First-principles data

With HSE06 ΔSCF on r²SCAN geometries, we obtain for a metal with a share of the trapped electrons at an O vacancy holding one H (charge -1; with two electrons trapped on metals) in low-density non-crystalline InGaZnO4 (mass density 4.75 g/cm³) (remark: not checked against measurements; a learned potential made the glass; without the cell's charged background, about 0.2 eV higher per unit of positive charge; some sites may ionize in a larger cell; some sites aren't minima in HSE06; some sites include a lasting rearrangement of the glass; most sites are probably less stable than at charge +1) a ΔEB(In 3d) relative to the In average in the defect-free film (mean of 26 sites where the atom is In) of -0.67 eV, a minimum In 3d core-level binding-energy shift over 26 In sites (relative to the In mean in the defect-free film) of -1.47 eV, an In 3d core-level shift (CLS) from the mean In 3d BE of the defect-free film, maximum across the 26 sites that are In of 0.11 eV, an In 3d BE shift vs. the defect-free film's In mean (average of the 5 sites with 2 O as bonded neighbors) of -0.30 eV, an In 3d BE shift vs. the defect-free film's In mean (average of the 9 sites with 3 O as bonded neighbors) of -0.73 eV and an In 3d BE shift vs. the defect-free film's In mean (average of the 11 sites with 4 O as bonded neighbors) of -0.82 eV.